{"formula": "OH-terminated amorphous Al₂O₃ (7.2 OH nm⁻²)", "case": "reaction [C4H7O2]* + Mo(CO)6 → [C4H7O2]Mo(CO)5* + CO at a full inhibitor layer of butanoic acid (bound by nPrCOOH + OH* → C4H7O2* + H2O; 4.5 per nm²), less one molecule per cell,, 1.11 nm² supercell, gas pressure 10 Pa", "xc": "transition-state theory on r²SCAN+rVV10", "remark": "not checked against measurements; an unconfirmed saddle; one patch of a glass that a learned potential made; the reference layer relaxed to a lower form; the slab has a lower form; with estimated vibrations", "log10 of the net turnover frequency in s⁻¹ at 150 °C, neglecting competing reactions": -10.8, "log10 of the net turnover frequency in s⁻¹ at 250 °C, neglecting competing reactions": -8.9, "log10 of the net turnover frequency in s⁻¹ at 350 °C, neglecting competing reactions": -7.6}
{"formula": "bare (0001) face of ruthenium", "case": "reaction Ru(EtCp)2 → C14H17Ru* + H* (by C-H scission; Ru(EtCp)2 = bis(ethylcyclopentadienyl)ruthenium) at a full inhibitor layer of butylamine (bound by BuNH2 → C4H10N* + ½ H2; 2.5 per nm²), less one molecule per cell,, 1.57 nm² supercell, gas pressure 10 Pa", "xc": "transition-state theory on r²SCAN+rVV10", "remark": "not checked against measurements; a higher saddle may lie on the way; an unconfirmed saddle; the inhibitors move aside, over an unknown barrier; with estimated vibrations", "log10 of the net turnover frequency in s⁻¹ at 150 °C, neglecting competing reactions": 4.2, "log10 of the net turnover frequency in s⁻¹ at 250 °C, neglecting competing reactions": 4.1, "log10 of the net turnover frequency in s⁻¹ at 350 °C, neglecting competing reactions": 4.1}